r²SCAN+rVV10 gives the etch step Cl(g) → Cl (on the site's own Si), with the surface's Si-Si parted (the first reaction of Cl• near the Si-Si chain bond of (*Si)(*SiH)2SiCl) on Si(110) with one H on each top Si atom (1.25 nm² cell) a product-state length of the new Si-Cl bond of 2.08 angstrom. r²SCAN+rVV10 predicts that the etch step (*GeCl)(*Si)2SiCl + Cl2(g) → (*Si)2SiCl2 + *GeCl2 (Cl2 breaking the Si-Ge dimer bond) on (100) surface of Si0.5Ge0.5 in the 2×1 reconstruction with one Cl at each end of every dimer (at the Si that starts bonded to Cl at 2.05, Si at 2.34, Si at 2.36 and Ge at 2.47 Å, whose 2.47 Å bond breaks, 1.22 nm² cell) (remark: one random arrangement of the alloy) has a final-state length of the newly formed Si–Cl bond of 2.09 angstrom and a final-state length of the newly formed Ge–Cl bond of 2.23 angstrom.